crystal & functional & remark & Q ∥ [-111] (incl. any defect formation) [eV] & Q ∥ [1-45] (incl. any defect formation) [eV] & activation energy difference relative to bulk diffusion, along the easiest direction [eV] & Q$_{gb}$ − Q$_v$ + E$_{seg}$ (minimum over directions, E$_{seg}$ < 0 for segregation) [eV] \\
\hline
titanium impurity diffusion along the Σ7 [-111](321) STGB of FCC rhodium & DFT-r2SCAN & this method missed its lab check & 1.93 & 2.02 & -1.79 & -1.82 \\